tetragonal ordered PbZr0.5Ti0.5O3 (P4mm), uniaxially strained by +0.5% along [110] | PBE | volume 14 Å³/atom
trigonal hafnium chromium antimonide (HfCrSb2) (P-3m1), (0001) biaxial strain, ε∥ = +2%, ε⊥ = 0 | PET-OMat-S (machine-learned potential) | energy relative to the unstrained cell 9.182 meV/atom | mean in-plane stress, positive in tension 3.143 GPa
Co2P (Fm-3m) | PBE | density 7.221 g/cm³ | mean distance to the nearest neighbour 2.232 Å | lattice constant a 5.154 Å | mean distance from the Co site to its 4 nearest neighbours 2.232 Å [experimental value: Co2P (Pnma): density 7.55 g/cm³ (theoretical density)]
monoclinic Hf1 Mg4 O8 Si1 (C2/m) | r2SCAN | calculated smallest direct gap 4.047 eV
trigonal intermetallic AgCu2Al (P3m1) | PBEsol | volume 14 Å³/atom
orthorhombic Ga3 P1 Sb2 (Imm2) | GW (G0W0@PBE) | calculated smallest direct gap 0.804 eV
orthorhombic rubidium selenide (Rb2Se3) (Cmc2_1), uniaxially strained by -1.5% along [010] | PBEsol | hole mass (harmonic mean over directions) 1.321 m_e | energy relative to the unstrained cell 0.523 meV/atom | uniaxial stress, positive in tension -0.330 GPa
rhombohedral zinc indium aluminum oxide (Zn3InAlO6) (R3m) | PBEsol | electron effective mass 0.23 m_e
monoclinic lanthanum yttrium tantalum oxide (LaYTa2O8) (P2), uniaxially strained by +1% along [010] | HSE06@PBE | calculated band gap 5.9 eV
rhombohedral platinum cobalt oxide (PtCoO2) (R-3m), under 6 GPa pressure | PBEsol | Drude plasma energy (mean over directions) 4.653 eV | Drude plasma energy (in the basal plane) 5.697 eV | resistivity times mean free path, ρλ (mean over directions) 19.08 10⁻¹⁶ Ω m² | resistivity times mean free path, ρλ (in the basal plane) 12.73 10⁻¹⁶ Ω m²
orthorhombic ordered Cd0.5Zn0.5HF (Cmmm) | vdW-DF-C09 (remark: doubtful) | hole mass (harmonic mean over directions) 0.661 m_e
orthorhombic intermetallic Au2Ag3In3 (Pmm2) | vdW-DF-cx | density of states within about 0.2 eV of the Fermi level 0.258 states/eV per atom
K2InBiI6 (Fm-3m), at 1.5 GPa | PET-OMAD-S (machine-learned potential) | volume 42 Å³/atom
orthorhombic niobium selenide (Nb2Se5) (Pbam) | HSE06 | calculated smallest direct gap 0.504 eV
monoclinic cobalt nickel tin sulfide (Co2NiSn2S2) (C2/m) | MACE-MPA-0 (machine-learned potential) | shear modulus (Hill average) 53.60 GPa | Young's modulus (Hill average) 135.9 GPa
monoclinic K2AgF4 (potassium tetrafluoroargentate(II)) (C2/m) | LDA (remark: doubtful: it includes the strain energy of another functional's geometry) | energy relative to the Cmmm structure -82.54 meV/atom